compound, symmetry, case, experiment, theory, remark, result
CuFeO, "P4/nmm, No. 129", "(1 1 0) surface, film thickness 8.0 Å", -, optPBE-vdW, not the ground state, work function 4.62 eV
Zr6Hf3N, "Cmc2_1, No. 36", -, -, r2SCAN+SOC, -, formation energy -0.42 eV per atom
RuWTa4, -, "(110) surface slab, roughly 9 Å in thickness, outermost Ru sites occupied by Co", -, DFT (PBEsol), -, mean distance to the nearest neighbour 2.633 Å; height between the outermost atoms 6.703 Å; distance from a replaced site to the nearest atom of the rest of the film 2.459 Å
La6Al7, R-3m, -, -, PET-OMAD-S (machine-learned potential), -, elastic constant C44 16.49 GPa; Poisson's ratio (Hill average) 0.315; longitudinal speed of sound in a polycrystal 3.858 km/s; transverse speed of sound in a polycrystal 2.003 km/s; elastic Debye temperature 230.7 K
Zn2HgTe3, "Pm, No. 6", "point defect Sb_Zn (site 4 of 4), 1/8 substitution", -, r2SCAN+rVV10, doubtful, substitution energy 2.73 eV
Ru2LaSiAs, "I4mm, No. 107", -, -, vdW-DF3-opt1, -, density of states within about 0.4 eV of the Fermi level 0.439 states/eV per atom
Ta2CN, "P-6m2, No. 187", "point defect B_i[0], 32-atom supercell, referenced to the pure elements", -, DFT (PBEsol), -, formation energy -1.83 eV
AlTi4SiC2, "P-6m2, No. 187", "(11-20) surface, film thickness 7.6 Å", -, HSE12, -, density of states within about 0.2 eV of the Fermi level 0.306 states/eV per atom
ZnSe, P42/mnm, -, ZnSe (F-43m): refractive index = 2.41 (infrared), MVS, -, onset of strong absorption (10 per μm) 4.175 eV; reflectance at 589 nm 17.11 %; refractive index at 589 nm 2.411; extinction coefficient at 589 nm 0.000; refractive index at 193 nm 2.296; extinction coefficient at 193 nm 1.765
AlN, "F-43m, No. 216", "point defect Pd_Al, 1/27 substitution", -, r2SCAN meta-GGA, -, substitution energy 7.20 eV
Y2SrS3, "P-3m1, No. 164", -, -, r2SCAN meta-GGA, -, volume 22.9 Å³ per atom
CoFe5, "P-3m1, No. 164", "(11-20) surface, film thickness 4.0 Å", -, vdW-DF2, -, work function 5.09 eV
Tl2ScLaSe4, "P2/m, No. 10", "point defect Cd_Sc, 1/4 substitution", -, DFT (PBEsol), -, substitution energy 3.69 eV
ZnCs2S2, "Ibam, No. 72", "point defect He_i[0], supercell of 30 atoms", -, DFT (PBEsol), -, calculated widest gap near the Fermi level 2.728 eV; calculated gap between filled and empty levels 2.728 eV
InZn2Sb2, "P-3m1, No. 164", "(11-20) surface, film thickness 8.6 Å", -, r2SCAN meta-GGA, -, mean distance to the nearest neighbour 2.738 Å; distance between the film's outermost nuclei 7.311 Å; shortest distance between two atoms 2.581 Å
LaNbPO, P4/nmm, -, -, DFT-LDA, -, calculated band gap 0.00 eV
Al4CuTi, "I4/mmm, No. 139", "point defect Zr_Ti, 1/4 substitution", -, mBEEF, -, density of states within about 0.4 eV of the Fermi level 0.727 states/eV per atom
InNaK2Sb2, "Cmce, No. 64", "point defect V_Sb[0] (9-fold site), 24-atom supercell, referenced to the pure elements", -, vdW-DF-cx, doubtful: it includes the strain energy of another functional's geometry, formation energy 2.00 eV
ThSrNa2Te4, "P2/m, No. 10", "point defect Cl_Te (next to 3 Na, 1 Sr and 2 Th), 1/16 substitution", -, r2SCAN+D3(BJ)-ATM, -, net spin moment of the cell 1 μB; largest spin moment on one atom 0.257 μB
Zn2PdY3, "P4/mmm, No. 123", -, -, DFT (PBEsol), -, bulk modulus 76 GPa
ordered Ta0.5Nb0.5Ni5, "P-1, No. 2", -, -, PET-OMat-S (machine-learned potential), -, shear modulus (Hill average) 80.12 GPa; Young's modulus (Hill average) 212.1 GPa; highest zone-centre vibration of the computed cell 267.0 cm⁻¹; energy of mixing from TaNi5 and NbNi5 in the C2/m structure 0.058 meV/atom; Poisson's ratio (Hill average) 0.324; longitudinal speed of sound in a polycrystal 5.527 km/s
BaBOF3, "P2_1/c, No. 14", "point defect S_F (site 1 of 3), 1/24 substitution", -, HSE06 hybrid DFT, -, calculated widest gap near the Fermi level 4.751 eV; calculated gap between filled and empty levels 2.047 eV; net spin moment of the cell 1 μB; largest spin moment on one atom 0.463 μB
SnPdTeSe3, "P2_1, No. 4", -, -, PET-MAD-S 1.6 (machine-learned potential), doubtful: the cell and its end members may not have kept one structure, energy of mixing from PdSnSe4 and PdSnTe4 in the P21/c structure -11.46 meV/atom
MgCu4Sn-type Ni4LaMg, -, -, a = 7.179 Å (MgCu4Sn type), r2SCAN meta-GGA, -, lattice constant a 7.073 Å
orthorhombic SiSe2, -, "point defect Mg_Si, 1/12 substitution", undoped SiSe2 (phase not stated): band gap = 2.4 eV, HSE06+D3(BJ), -, calculated widest gap near the Fermi level 2.116 eV; calculated gap between filled and empty levels 0.148 eV; net spin moment of the cell 2 μB; largest spin moment on one atom 0.202 μB
SnAl2Ag9, "P4/mmm, No. 123", "point defect Ni_Al, 1/4 substitution", -, r2SCAN meta-GGA, -, substitution energy 0.96 eV
Al7PSb6, "I-4m2, No. 119", "point defect Zn_Al (site 1 of 4), 1/14 substitution", -, SCAN, doubtful, net spin moment of the cell 0.333 μB; largest spin moment on one atom 0.039 μB
ordered Ag2Te0.5Se0.5S2, "Cm, No. 8", -, -, DFT (PBEsol), -, reflectance at 589 nm 52.61 %; refractive index at 589 nm 2.898; extinction coefficient at 589 nm 3.044; refractive index at 193 nm 1.286; extinction coefficient at 193 nm 1.698
InPd3, "Pm-3m, No. 221", "point defect Rh_Pd, 1/24 substitution", -, DFT (PBEsol), -, substitution energy 0.72 eV
CaTlTeI, -, "S substituting for I in a sheet, 1 in 9", -, r2SCAN meta-GGA, doubtful, ionization energy 6.21 eV
Al2Ga2Mn3, -, "(100) surface slab, thickness t ≈ 8 Å (ordered-cell indices)", -, vdW-DF-cx, -, magnetic moment 1.02 μB per atom
Ir3Ca5O12, "P-62m, No. 189", "point defect Sr_Ca (6-fold site), 1/10 substitution", -, vdW-DF2, -, density of states within about 0.4 eV of the Fermi level 0.554 states/eV per atom